Within r2SCAN, mode I cleavage on (110) in ZnTe (space group F4̄3m) (cut between atomic planes 2.16 Å apart, with Zn and Te outermost on both sides) is found to have a density of broken bonds of 7.6 per nm² and a longitudinal elastic stiffness along the plane's normal of 89 GPa.